DFT results

ordinary As-As bond with an additional chlorine atom close to the interface between an Al2O3 overlayer and As-terminated In0.5Ga0.5As(001), 1.2 Å deep in In0.5Ga0.5As, interface 1, top As-terminated In0.5Ga0.5As(001)/Al2O3 interface
functional: HSE06
remark: one site in one model
net spin moment (charge state +2): 1 μB
length of the Cl atom's shortest bond, to As (charge state +2): 2.270 Å
intrinsic atomic orbital (IAO) charge of the Cl atom (charge state +2): -0.19 e
largest Hirshfeld spin of one atom, on As (charge state +2): 0.68 μB

N on O's site near the interface of amorphous Al2O3 on amorphous InGaZn4O7, 0.3 Å into the amorphous Al2O3 from interface 1, at a site bonded to 1 Al + 1 Ga + 2 Zn
functional: HSE06
remark: one site in one model
net spin moment (charge state +1): 0.00 μB
length of the N atom's shortest bond, to O (charge state +1): 1.528 Å
intrinsic atomic orbital (IAO) charge of the N atom (charge state +1): -0.75 e

near-interfacial V_Si center in a Si3N4-on-Si(001) stack, Δz = 1.2 Å into Si from interface 1, bonded to 2 N, 2 Si
functional: HSE06
remark: one site in one model; the defect moves or rebonds away from this site; its rebonding leaves an atom further out short of a bond
net spin moment (charge state -1): 1 μB
shortest distance across the vacancy, N-Si (charge state -1): 1.71 Å
largest Hirshfeld spin of one atom, on Si (charge state -1): 0.47 μB

B on Si's site with added H near the SiO2/Si(001) interface, model 2, z = 8.0 Å into Si, with z = 0 at interface 1
functional: HSE06
remark: one site in one model
net spin moment (charge state 0): 0.00 μB

one S atom on free-standing graphene with a 21.8° tilt boundary of pentagons and heptagons, activated complex for permeation
functional: r2SCAN+rVV10
remark: bonds of the sheet break open
net spin moment: 0.00 μB

O vacancy with added 2 H near the interface of SiO2 on the polar faces of 4H-SiC, d = 5.0 Å into a-SiO2 from interface 1, 4H-SiC(0001) Si face / a-SiO2
functional: HSE06
remark: one site in one model
net spin moment (charge state 0): 0.00 μB

near-interface N vacancy complexed with 2 H atoms at Si2N2O/Si(001), z = 0.2 Å into Si, with z = 0 at interface 1
functional: HSE06
remark: one site in one model; the passivant doesn't stay bonded at the defect
net spin moment (charge state +1): 0.00 μB

O vacancy near the amorphous SiO2/β-Ga2O3(010) interface, z = 3.1 Å into a-SiO2 (z = 0 at interface 1), bonding neighbors: 2 Si
functional: HSE06
remark: one site in one model
net spin moment (charge state 0): 0.00 μB
shortest distance across the vacancy, Si-Si (charge state 0): 2.36 Å